Calculated properties

[r2SCAN] AgGa4AlSe8 (P-42m): incompressibility = 40 GPa
[MACE-MPA-0 (machine-learned potential)] CdSiSbAs (I212121): incompressibility = 49 GPa
[SevenNet-l3i5 (machine-learned potential)] NbCsO₃ (P4mm): incompressibility = 64 GPa
[rVV10] NiS₂ (P6₃mc): incompressibility = 57 GPa [experiment: NiS2 (vaesite, Pa-3): bulk modulus 109 GPa (linear P-V fit to 4 GPa, static compression)]
[PET-OMAD-S (machine-learned potential)] PtCu₄Ag₂ (Imm2): incompressibility = 153 GPa
[PBEsol] CoYGe (P6₃/mmc): incompressibility = 107 GPa
[EAM (force field)] Pd₆FeMg (Cmcm): incompressibility = 169 GPa
[PET-OMat-S (machine-learned potential)] GaCu₆Sb (Pmm2): incompressibility = 105 GPa
[PET-OMat-S (machine-learned potential)] InPdLi₂ (F-43m): incompressibility = 57 GPa
[PET-OMAD-S (machine-learned potential)] Al₄GaN₅ (Imm2), lattice fixed to that of InAl₄N₅: incompressibility = 148 GPa
[MACE-MPA-0 (machine-learned potential)] Al₃InSbAs₃ (Pmm2): incompressibility = 62 GPa
[PBEsol] PtCu₅TaTi (Pmm2): incompressibility = 177 GPa